Calculated properties

crystal	system	theory	remark	result
bare Si(100) p(2x2) slab with tilted dimers	one impact of a neutral 35 eV Ar atom, normal incidence, impact parameters 1.79 Å to top-layer Si and 0.84 Å to Si at depth 1.4 Å, slab at 0 K, depth measured from the topmost host atom, positive inward	r2SCAN molecular dynamics	one trajectory, not a mean	kinetic energy of the slab (at 31.9 fs) 4.55 eV; kinetic energy of the slab (at 33.2 fs) 5.95 eV; kinetic energy of the slab (at 81.6 fs) 15.19 eV; kinetic energy of the slab (at 210.7 fs) 9.24 eV; kinetic energy of the slab (at 303.7 fs) 8.07 eV; kinetic energy of the slab (at 387.7 fs) 6.73 eV
clean W(100)	one impact of a neutral 25 eV He atom, incidence ⊥ surface, two top-layer W atoms 1.65 and 1.80 Å off the incident axis, slab T = 0 K, depth from the top host atom (+ below, − above)	r2SCAN molecular dynamics	one trajectory, not a mean	kinetic energy of the slab (at 80.1 fs) 1.15 eV
clean Pt(111)	one impact of a neutral 6.8 eV Xe atom, θ_i = 45° from the normal, impact parameters b_1 = 1.53 Å and b_2 = 1.54 Å (both top-layer Pt), T_s = 0 K, depth = 0 at the topmost host atom, negative above	r2SCAN molecular dynamics	one trajectory, not a mean	kinetic energy of the slab (at 393.9 fs) 1.12 eV
(0001) facet of a graphite crystal	one impact of a neutral 66 eV Ar atom, incidence ⊥ surface, two top-layer C atoms 0.70 and 0.72 Å off the incident axis, slab T = 0 K, depth from the top host atom (+ below, − above)	r2SCAN molecular dynamics	one trajectory, not a mean	kinetic energy of the slab (at 0.7 fs) 0.00 eV; kinetic energy of the slab (at 4.4 fs) 0.00 eV; kinetic energy of the slab (at 8 fs) 0.04 eV; kinetic energy of the slab (at 11.9 fs) 1.05 eV; kinetic energy of the slab (at 15.5 fs) 7.46 eV; kinetic energy of the slab (at 16.5 fs) 11.45 eV
clean m-HfO2(-111)	one impact of a neutral 25 eV Ar atom, incident along the normal, aimed at a point 0.1 Å from the highest Hf atom, on a line that passes 1.69 Å from O at the top and 0.10 Å from Hf 0.9 Å below the top, slab at 0 K, depths below the host's highest atom, negative above it	r2SCAN molecular dynamics	one trajectory, not a mean	kinetic energy of the slab (at 1.2 fs) 0.00 eV; kinetic energy of the slab (at 7.1 fs) 0.00 eV; kinetic energy of the slab (at 13 fs) 0.00 eV; kinetic energy of the slab (at 19 fs) 0.03 eV; kinetic energy of the slab (at 25.2 fs) 0.40 eV; kinetic energy of the slab (at 31.1 fs) 4.18 eV